{"compound": "NbRu2Pt", "space_group": "P4/mmm", "method": "LAK", "formation energy [eV/atom]": -0.46}